SnGe<sub>2</sub>SeTe<sub>2</sub> (Cm, No. 8), uniaxially strained by +1.5% along [010] | PET-OMAD-S (machine-learned potential) | V/N: 26 Å^3/atom